DFT results

crystal, system, method, remark, stable charge state at the a-InGaZnO₄ VBM [e], "q(EF = E_CBM), a-InGaZnO₄ [e]"
Ga replacing Si near the interface of an amorphous SiO₂ layer on amorphous InGaZnO₄, "1.3 Å from interface 1 in a-SiO₂, coordinated by 4 O", r2SCAN meta-GGA, one site in one model; shallow levels aren't counted, 0.00, -1